Calculated properties

- YCu6O8 [Fm-3m, no. 225], Mo at infinite dilution: r2SCAN meta-GGA (remark: it replaces Y) heat of solution at saturation 1.85 eV, change of volume -8.2 Å³ per solute atom, solute moment 1.3 μB
- MgBeSe2 [I-42d], F on Se's site, in the growth that favours it most: r²SCAN with HSE06 band edges formation energy with Fermi level in mid gap 1.22 eV
- PbSn3Te4(210) surface [Pm-3m, no. 221], terminated by a half-occupied layer of Sn2Te2 over PbSnTe2: r²SCAN+rVV10 mean surface energy 0.40 J/m², mean tensile surface stress averaged over directions 0.0 N/m
- aluminum nitride, B_Al–S_N: r2SCAN meta-GGA lowest energy found relative to the nearest pair (charge +1, 3.08 Å apart) 1.40 eV, lowest energy found relative to the nearest pair (charge +1, 3.64 Å apart) 1.16 eV, lowest energy found relative to the nearest pair (charge +1, 4.37 Å apart) 0.99 eV
- LaTi0.5Co0.5O3 [Pnma, no. 62], chemically disordered alloy: r²SCAN+U volume 12.4 Å³ per atom
- zinc oxide, Mn_i diffusion, +2 charge state, unpaired electrons: 5: r2SCAN meta-GGA migration barrier (in all three dimensions) 0.56 eV
- Y4Si2O7S3 [I41/amd], interstitial H: r²SCAN with HSE06 band edges transition level above valence band (+1/-1) 2.23 eV, transition level below conduction band (+1/-1) 1.30 eV
- AgCuGa2O4(11-20) surface [P-6m2, no. 187], terminated by AgCuGa2O4 over AgCuGa2O4: r2SCAN meta-GGA tensile surface stress averaged over directions 0.8 N/m
- β-silicon nitride, B_Si–V_N: HSE06 hybrid DFT binding energy (positive if they attract) (Fermi level at the valence band's top) 3.25 eV, binding energy (positive if they attract) (Fermi level at mid-gap) 2.81 eV, binding energy (positive if they attract) (between neutral defects) 4.89 eV
- stannite Cu2CoSiS4: r2SCAN meta-GGA nearest neighbours (Si–S) 2.16 Å, nearest neighbours (Cu–S) 2.27 Å, nearest neighbours (Co–S) 2.31 Å
- RbDyO2 [R-3m, no. 166], V_Rb: r²SCAN with HSE06 band edges (remark: further charges may be stable) zero phonon line (electron capture at charge 0) 4.23 eV, relaxation energy (electron capture at charge 0) 0.96 eV, mean phonon energy (electron capture at charge 0) 40 meV, lower bound on the Huang Rhys factor (electron capture at charge 0) 23.8, classical barrier to nonradiative capture (electron capture at charge 0) 2.77 eV, emission peak if radiative (electron capture at charge 0) 3.27 eV
- GaAlP2 [I-42d], Ga vacancy, in the growth that favours it most: r²SCAN with HSE06 band edges (remark: further charges may be stable) formation energy with Fermi level at valence band top (charge -3) 7.54 eV
- Cu2CdGeTe4 [I-42m], neutral Te vacancy, Te-rich: r²SCAN+rVV10 defect formation energy 2.04 eV
- pyrite-type zinc peroxide(210) surface, terminated by a half-occupied layer of O over a half-occupied layer of Zn, a half-occupied layer of O and O: r2SCAN meta-GGA surface energy 1.24 J/m²
- Ag4CdSi2S7 [Cc, no. 9], S_Cd: r²SCAN with HSE06 band edges (remark: further charges may be stable) zero phonon line (electron capture at charge -1) 0.97 eV, relaxation energy (electron capture at charge -1) 0.36 eV, mean phonon energy (electron capture at charge -1) 41 meV, classical barrier to nonradiative capture (electron capture at charge -1) 0.25 eV, emission peak if radiative (electron capture at charge -1) 0.60 eV, emission width at 300 K (electron capture at charge -1) 0.35 eV
- ZnBe2Se3 [Cc, no. 9], Se_Zn: r²SCAN with HSE06 band edges zero phonon line (hole capture at charge -1) 2.05 eV, relaxation energy (hole capture at charge -1) 1.03 eV, mean phonon energy (hole capture at charge -1) 20 meV, lower bound on the Huang Rhys factor (hole capture at charge -1) 50.3, classical barrier to nonradiative capture (hole capture at charge -1) 0.25 eV, emission peak if radiative (hole capture at charge -1) 1.02 eV
- Eu3Cu2Zn2P4 [P-3m1], (0001) surface, ending in Zn over P: r2SCAN meta-GGA surface energy 0.61 J/m²
- Cu2.667Ag0.333PSe4 [Pmn21], random alloy: r2SCAN meta-GGA mixing energy 7.7 meV/atom, interaction parameter 0.208 eV per shared site, density 5.49 g/cm³, volume above Vegard's law 0.2 %
- BaNbO3(10-11) surface [P63/mmc, no. 194], terminated by BaO3 over BaO, from the bulk band edges: r2SCAN meta-GGA ionization potential 2.44 eV
- Hf2S3 [Cc]: r2SCAN meta-GGA nearest neighbours (Hf–S) 2.46 Å
- thoreaulite (SnTa2O6), (110) surface plane, terminated by a half-occupied layer of O over Ta, 2 O, Sn, O, O and O: r2SCAN meta-GGA tensile surface stress averaged over directions 0.8 N/m
- CuZn2InSe4 [I-42m, no. 121], electron self-trapping: r2SCAN meta-GGA (remark: no self-trapped carrier was found) trapping energy 0.00 eV
- fluorite calcium fluoride, La_Ca–V_F: r2SCAN meta-GGA (remark: La_Ca–v_F(+2) is lower with its parts further apart) transition level above valence band (+2/+1) 5.42 eV
- Ba2PtGa [R3m, no. 160]: r²SCAN+rVV10 nearest neighbours (Pt–Ga) 2.59 Å, nearest neighbours (Ba–Ga) 3.34 Å, nearest neighbours (Ba–Pt) 3.34 Å
- Pb3SnTe4(110) surface [P4/mmm, no. 123], terminated by Pb3SnTe4 over Pb3SnTe4, from the bulk band edges: r²SCAN+rVV10 electron affinity 3.67 eV
- ScAu2In [Fm-3m], (100) surface, ending in 2 Au over ScIn: r2SCAN meta-GGA work function 4.66 eV
- InGaAlSb3 [Imm2, no. 44], Si_Al, defect formation energy minimized over growth conditions: r²SCAN+rVV10 with HSE06 band edges formation energy with Fermi level in mid gap 0.82 eV
- Zn2BeO3(100) surface [Imm2, no. 44], terminated by Zn2BeO3 over Zn2BeO3, from the bulk band edges: HSE06 hybrid DFT electron affinity 3.32 eV
- Sr2TmSbO6 [P21/c], (010) surface, ending in O over O and SrO, from the bulk band edges: r2SCAN meta-GGA (remark: 4f levels left out) electron affinity 2.02 eV
- Sb3Se4 [R-3m], (10-11) surface, ending in Sb over Se, Se, Sb and Se: r²SCAN+rVV10 work function 4.33 eV
- Ti3AuH3(100) surface [Pm-3n, no. 223], terminated by Ti2AuH2 over TiH: r2SCAN meta-GGA work function 4.03 eV
- SrCaMgSbAs [Cmc21, no. 36], V_Ca, defect formation energy minimized over growth conditions: r²SCAN+rVV10 with HSE06 band edges (remark: further charges may be stable) formation energy with Fermi level in mid gap 2.25 eV